Calculated properties

- hcp Pb: DFT (PBE) D(E) averaged from about 0.2 eV below to about 0.2 eV above EF 0.537 states/eV per atom
- TiCuAl in I4mm: r2SCAN meta-GGA D(E) averaged from about 0.2 eV below to about 0.2 eV above EF 0.652 states/eV per atom, mean Fermi velocity ⟨vF⟩ 3.286 10⁵ m/s, Hill-averaged shear modulus GH 70.06 GPa, Young's modulus (Voigt–Reuss–Hill average) 178.9 GPa, elastic tensor component C11 184.2 GPa, elastic tensor component C12 105.8 GPa
- hcp Zn in P63/mmc, No. 194, +3% biaxial strain in the (11-20) plane: r2SCAN meta-GGA D(E) averaged from about 0.2 eV below to about 0.2 eV above EF 0.196 states/eV per atom, mean Fermi velocity ⟨vF⟩ 14.54 10⁵ m/s, free-carrier plasma energy averaged over all directions 8.924 eV, direction-averaged ρλ 9.905 10⁻¹⁶ Ω m², elastic strain energy 14.68 meV/atom, half-trace of the in-plane stress tensor (compression negative) 5.068 GPa; vs observed: unstrained Zn (P63/mmc): plasma energy = 10 eV
- AlB2-type YB2 in P6/mmm, -3.6% biaxial strain in the (0001) plane, other dimensions held: WC D(E) averaged from about 0.2 eV below to about 0.2 eV above EF 0.369 states/eV per atom, mean Fermi velocity ⟨vF⟩ 5.736 10⁵ m/s, elastic strain energy 44.47 meV/atom, half-trace of the in-plane stress tensor (compression negative) -17.76 GPa
- rock-salt YS: BLYP D(E) averaged from about 0.2 eV below to about 0.2 eV above EF 0.493 states/eV per atom, mean Fermi velocity ⟨vF⟩ 8.247 10⁵ m/s, free-carrier plasma energy averaged over all directions 6.418 eV, direction-averaged ρλ 10.38 10⁻¹⁶ Ω m²
- δ-WC, +2.25% biaxial strain in the (10-10) plane: revPBE D(E) averaged from about 0.2 eV below to about 0.2 eV above EF 0.132 states/eV per atom, free-carrier plasma energy averaged over all directions 2.931 eV, direction-averaged ρλ 32.41 10⁻¹⁶ Ω m², elastic strain energy 27.85 meV/atom, half-trace of the in-plane stress tensor (compression negative) 17.82 GPa
- hexagonal TiGa2 in P6/mmm, No. 191: DFT (PBEsol) D(E) averaged from about 0.2 eV below to about 0.2 eV above EF 0.891 states/eV per atom, mean Fermi velocity ⟨vF⟩ 2.662 10⁵ m/s, spin polarization ratio near the Fermi energy 26.20 %, maximum local spin moment 0.273 Bohr magnetons
- Cr3Si-type Ti3Pt: WC D(E) averaged from about 0.2 eV below to about 0.2 eV above EF 1.230 states/eV per atom
- orthorhombic NbTaMo2 in Cmmm, No. 65: DFT-LDA D(E) averaged from about 0.2 eV below to about 0.2 eV above EF 0.637 states/eV per atom, mean Fermi velocity ⟨vF⟩ 6.596 10⁵ m/s
- tetragonal YC2 in I4/mmm, +1.5% shear strain between [001] and [100]: DFT (PBE) D(E) averaged from about 0.2 eV below to about 0.2 eV above EF 0.255 states/eV per atom, mean Fermi velocity ⟨vF⟩ 9.319 10⁵ m/s
- tetragonal CuWAl6 in P4/mmm, No. 123: r2SCAN meta-GGA D(E) averaged from about 0.2 eV below to about 0.2 eV above EF 0.580 states/eV per atom, Hill-averaged shear modulus GH 31.00 GPa, Young's modulus (Voigt–Reuss–Hill average) 85.86 GPa, elastic tensor component C11 172.2 GPa, elastic tensor component C12 122.2 GPa, elastic tensor component C13 85.58 GPa
- W7Mo in P-4m2: DFT-LDA D(E) averaged from about 0.2 eV below to about 0.2 eV above EF 0.336 states/eV per atom